Computed values

r2SCAN+rVV10 gives corundum divanadium trioxide in R3̄c (+1.2% [0001] uniaxial strain) (remark: doubtful) a density of electronic states g(E) within roughly 0.2 eV on either side of the Fermi level of 0.499 states/eV per atom and a spin polarisation in the vicinity of the Fermi level of 37.34 %.

PBEsol predicts that ZrNb₂MoN₄ in P3̄m1 (ε_biax = -2% in the (112̄0) plane) (remark: doubtful: the k-mesh, or the interpolation on it, may be too coarse) has a density of electronic states g(E) within roughly 0.2 eV on either side of the Fermi level of 0.379 states/eV per atom.

PBEsol gives bcc elemental silicon in Im3̄m a density of electronic states g(E) within roughly 0.2 eV on either side of the Fermi level of 0.455 states/eV per atom, an average Fermi velocity of 18.13 10⁵ m/s and a structural energy difference relative to the Pm3̄m form of 142.4 meV atom⁻¹.

PBE gives HgZn₂PBi in P4mm (remark: doubtful) a density of electronic states g(E) within roughly 0.2 eV on either side of the Fermi level of 0.302 states/eV per atom.